Calculated properties

LAK with a full core hole on r2SCAN geometries predicts that an O atom (neighbours Ga at 1.86 Å (which has 5 O), Ga at 1.92 Å (6 O), Ga at 1.95 Å (5 O)) in amorphous Ga2O3 (non-defective cell, melt-quench realization 7, spectrum broadened by 1 eV, photon energies calibrated using the experimental ZnO peak) (remark: not checked against measurements; a learned potential made the glass) has an O K-edge absorption cross section at the 1st of 3 peaks of 0.95 Mb, a maximum cross-section σ_max of O K-edge absorption peak 2 of 3 of 0.80 Mb and a maximum cross-section of the 3rd of 3 peaks in the O K-edge absorption spectrum of 0.77 Mb.
RPBE at r2SCAN's lattice gives As on Te's site next to Cl on Te's site in zinc-blende CdTe [F-43m] (charge 0, Cs symmetry) (remark: the structure may be metastable in r2SCAN) a ⟨d(Cl–Cd)⟩ (defect Cl, 3 neighbors, 64-site cell, 1 k-point) of 2.817 Å.